Calculated properties

[PBEsol ΔSCF on r2SCAN+rVV10 geometries] hydroxylated anatase TiO2(001), with 4.7 terminal OH per nm², Cl atom (bonded to Si, and to Ti of the surface; accepting an H bond from O; one of 2 alike) of intact adsorbed Si(nPr)Cl3, coverage 0.78 per nm² (remark: not checked against measurements; the real surface's full reconstruction is left out): shift in Cl 2p3/2 binding energy relative to Cl bonded to Si in Si(nPr)Cl3 gas = -1.70 eV